Simulation summary

MoW3Se2Te6 in P3m1
functional: r²SCAN+rVV10
theoretical bandgap: 0.37 eV